Calculated properties

tetragonal lead(II) titanate (P4mm, No. 99), Rh<sub>Pb</sub> center by HSE (remark: less sure for a partly filled d or f shell; the host's gap is unsure) -> transition level above valence band (+1/0) 0.84 eV, transition level below conduction band (+1/0) 2.28 eV, transition level above valence band (0/-1) 1.43 eV, transition level below conduction band (0/-1) 1.69 eV
hexagonal indium mononitride, Mn<sub>In</sub> center by HSE (remark: an unsure finite-size correction; a less sure level; a charge may not be stable; this method missed its lab check on levels) -> zero phonon line (hole capture at charge +1) 0.50 eV, relaxation energy (hole capture at charge +1) 0.44 eV, mean phonon energy (hole capture at charge +1) 54 meV, lower bound on the Huang Rhys factor (hole capture at charge +1) 8.1, classical barrier to nonradiative capture (hole capture at charge +1) 0.00 eV